Calculated properties

amorphous InGaZnO4 of low density (5.53 g/cm³), O atom (bonded to 1 In, 1 Ga and 1 Zn at 1.84 to 2.10 Å), defect-free, quenched sample 3 by HSE06 on r2SCAN geometries (remark: such values missed their lab check; a learned potential made the glass) -> ¹⁷O NMR quadrupolar coupling parameter C_Q 5.83 MHz